Q: What does the study of adsorption in HSE06 (starting from r2SCAN's structures) give for a (100)-oriented MoSBr surface (F-43m)?
A: The CO adsorption energy (HSE06) is -1.12 eV.